DFT results

ReLiK4O6 (C2/m) was studied in r²SCAN, where its calculated band gap equals 2.6 eV.
Ga3KRb (I4/mmm) was studied in r²SCAN, where its E above hull equals 2 meV per atom, its atomisation energy per atom equals 2.24 eV atom⁻¹ and its ρ equals 3.89 g/cc.
Y6Si2TeS3 (C2/m) was studied in r²SCAN, where its optical reflectivity R at 450 nm equals 31 %, its optical reflectivity R at 550 nm equals 31 %, its optical reflectivity R at 633 nm equals 34 % and its optical reflectivity R at 650 nm equals 35 %.
PuRb2Br4Cl2 (C2/m) was studied in r2SCAN+rVV10, where its me* along c equals 13 m0.